First-principles data

Au₃Ag₃Ga (space group No. 176), (101̄1) face, slab thickness = 7.6 Å
functional: MS-B86bl
remark: doubtful: it includes the strain energy of another functional's geometry
surface energy σ: 1.02 J/m2

La₂RhSe (space group No. 166), (112̄0) face, slab thickness = 6.2 Å
functional: DFT-r2SCAN
remark: doubtful: the average over energy may be far from the value at the Fermi level itself, and can even change the other way
DOS near E_F (about ±0.2 eV): 0.743 states/eV per atom

CdSn₂S₃ (space group No. 44), neutral interstitial Cd, 30-atom supercell, referenced to the pure elements
functional: MS-PBEl
remark: doubtful: it includes the strain energy of another functional's geometry
E_form: 1.27 eV

Hf₃Co₂Cu₃ (space group No. 189)
functional: r²SCAN+rVV10
DOS near E_F (about ±0.4 eV): 0.699 states/eV per atom

ordered Cd₀.₅Zn₀.₅S₀.₆₂₅Te₀.₃₇₅ (space group No. 156), neutral vacancy on the Te sublattice (next to 4 Zn), supercell of 48 atoms
functional: DFT-PBEsol
calculated ε(lowest unoccupied) − ε(highest occupied): 0.000 eV

RuCo₄In₂Ga (space group No. 107)
functional: PET-OMat-S (machine-learned potential)
E_f: 0.12 eV per atom

Ba₂OHI, (100)-cut slab, film thickness ~12 Å, plane indexed on the ordered lattice, Sr replacing the outermost Ba atoms
functional: DFT-PBEsol
E_vac − E_CBM: 1.63 eV

BaAlGeF (space group P4/nmm)
functional: SCAN+rVV10
calculated ε(lowest unoccupied) − ε(highest occupied): 0.000 eV

NaAgF₂ (space group No. 194), neutral Na-on-Ag antisite, 32-atom supercell, referenced to the pure elements
functional: SevenNet-0 (machine-learned potential)
E_form: -3.30 eV

Fe₃Si (space group No. 194), In dopant on a Si site, 25% In doping
functional: vdW-DF-cx
DOS near E_F (about ±0.4 eV): 0.929 states/eV per atom
spin polarization near the Fermi level: -19.86 %
net spin magnetic moment per cell: 24.11 μB
highest spin moment of any atom: 2.043 μB

SrCuP (space group No. 187), (112̄0) face, slab thickness = 14.1 Å
functional: DFT-HSE06
remark: doubtful
calculated E_gap: 0.44 eV

TiVAl₂ (space group No. 123), neutral vacancy on the vanadium sublattice, supercell of 36 atoms
functional: r²SCAN+D3(BJ)
DOS near E_F (about ±0.4 eV): 0.686 states/eV per atom

BaPd6Ge4 (space group P-6m2), neutral Ge vacancy (10-fold site), 33-atom cell, from the pure elements
functional: DFT-PBEsol
E_form: 1.56 eV

BiSbTe3 (space group R3m), sheet, 1 layer
functional: HSE03
remark: doubtful
E_vac − E_CBM: 4.37 eV

SrMg₂Zn₂In₂ (space group No. 166), (112̄0) face, slab thickness = 6.9 Å
functional: GAM
vacuum work function: 3.60 eV

Ta₃TiC₃Si (space group No. 8), (010) face, slab thickness = 6.1 Å
functional: DFT-HSE06
remark: doubtful: it includes the strain energy of another functional's geometry
surface energy σ: 2.68 J/m2

B₄P₂AsSb (space group No. 115), Te dopant on an As site, 1 in every 8 substituted
functional: DFT-PBEsol
remark: doubtful
substitutional energy: 2.24 eV

Fe5PtPd2Ni2 (space group P4mm)
functional: DFT-PBEsol
E_f: -0.04 eV per atom

La2Zn6Ge3 (space group P-62m)
functional: AM05
DOS near E_F (about ±0.4 eV): 0.186 states/eV per atom

HfZr₃O (space group No. 221)
functional: DFT-PBEsol
DOS near E_F (about ±0.4 eV): 0.829 states/eV per atom
arithmetic mean of the Voigt and Reuss shear moduli: 73.68 GPa
aggregate Young's modulus Y (VRH): 188.2 GPa
elastic stiffness constant C11: 220.3 GPa
elastic stiffness constant C12: 101.0 GPa
elastic stiffness constant C44: 84.87 GPa

Sr₃RhN₃ (space group No. 176), (0001) face, slab thickness = 13.1 Å
functional: DFT-PBEsol
vacuum work function: 2.92 eV

ZrNbRuC (space group P-6m2)
functional: DFT-HSE06
remark: doubtful: it includes the strain energy of another functional's geometry
E_f: -0.52 eV per atom

YIr₂O₆ (space group No. 162), (112̄0) face, slab thickness = 10.4 Å
functional: MS-B86bl
remark: not the ground state
vacuum work function: 5.23 eV

Sc₂NiAl (space group No. 123), (110) face, slab thickness = 11.3 Å
functional: DFT (LDA)
DOS near E_F (about ±0.2 eV): 0.858 states/eV per atom

HfTiV₃Mo₂ (space group No. 12)
functional: DFT-r2SCAN
DOS near E_F (about ±0.4 eV): 1.273 states/eV per atom
enthalpy of mixing ΔH_mix from the R3̄m end members Ti₂V₃Mo₂ and Hf₂V₃Mo₂: 4.064 meV atom⁻¹

Ru3Ir (space group P63/mmc), Ni substituting for Ru, 1 in 18
functional: GAM
DOS near E_F (about ±0.4 eV): 0.972 states/eV per atom

Hf₂CSe (space group No. 160), Sn dopant on a Hf site (site 1 of 2), 1 in every 14 substituted
functional: DFT-r2SCAN
DOS near E_F (about ±0.4 eV): 0.206 states/eV per atom

Fe₃Al₂Ge (space group No. 194), Ru dopant on a Fe site, 1 in every 18 substituted
functional: MACE-MPA-0 (machine-learned potential)
substitutional energy: -0.03 eV

Sc₂Te₃ (space group No. 148)
functional: DFT-r2SCAN
m_e*: 0.94 m0

Pt4SSe4Te3 (space group Pm), sheet, 2 layers
functional: HSE06+D3(BJ)
calculated E_gap: 0.00 eV

Ba₂IrAuGe (space group No. 129)
functional: DFT (LDA)
remark: doubtful: it includes the strain energy of another functional's geometry
E_f: -0.54 eV per atom

Y3Pt2Ga4 (space group C2/m), (001) surface, 15.4 Å film
functional: PET-OMat-S (machine-learned potential)
surface energy σ: 1.04 J/m2